r2SCAN+rVV10 gives AlAgTlF7 (space group No. 74) a density of 4.99 g cm⁻³, a ΔE vs. competing phases of 108 meV per atom and a cohesion energy of 4.07 eV per atom.